Simulation summary

reduced-density amorphous InGaZnO4 (ρ = 5.53 g cm⁻³), O atom (bonded to 3 In and 1 Zn; 3.14 Å from the defect) at an O vacancy holding one H (charge +1; as H on metal; the missing O was bonded to 1 In and 2 Zn; nearest metals Zn at 1.5 Å, Zn at 1.6 Å, In at 2.5 Å, Ga at 2.9 Å and Zn at 3.4 Å)
functional: LAK on r²SCAN geometries
remark: such values missed their lab check; a learned potential made the glass
¹⁷O quadrupolar coupling constant C_Q: 2.80 MHz

amorphous In-Ga-Zn-O (In:Ga:Zn = 2:1:2), O atom (bonded to 1 In and 2 Ga at 1.86 to 2.35 Å), defect-free, quenched sample 2
functional: HSE06 on r²SCAN geometries
remark: such values missed their lab check; a learned potential made the glass
¹⁷O quadrupolar coupling constant C_Q: -2.93 MHz

amorphous In-Ga-Zn oxide (In:Ga:Zn = 2:1:1), O atom (bonded to 3 In and 1 Ga; 2.78 Å from the defect) at an O vacancy (charge +2; the missing O was bonded to 2 In and 2 Zn; nearest metals Zn at 2.2 Å, Zn at 2.4 Å, In at 2.5 Å, In at 2.7 Å and Ga at 2.9 Å)
functional: LAK on r²SCAN geometries
remark: such values missed their lab check; a learned potential made the glass; includes a lasting rearrangement of the glass
¹⁷O quadrupolar coupling constant C_Q: 2.32 MHz

amorphous InGaO_x (In/Ga = 1/1), O atom (bonded to 1 In and 2 Ga; 2.96 Å from the defect) at an O vacancy holding two H (charge +2; as one H on metal and a hydroxyl; the missing O was bonded to 1 In and 2 Ga; nearest metals Ga at 1.6 Å, In at 2.1 Å, Ga at 2.7 Å, Ga at 3.0 Å and In at 3.2 Å)
functional: r²SCAN
remark: such values missed their lab check; a learned potential made the glass
¹⁷O quadrupolar coupling constant C_Q: 3.32 MHz
asymmetry η_Q of the quadrupole coupling tensor: 0.47

amorphous In-Ga-Zn oxide (In:Ga:Zn = 3:1:1), O atom (bonded to 4 In at 2.11 to 2.36 Å), defect-free, quenched sample 1
functional: LAK on r²SCAN geometries
remark: such values missed their lab check; a learned potential made the glass
¹⁷O quadrupolar coupling constant C_Q: 2.65 MHz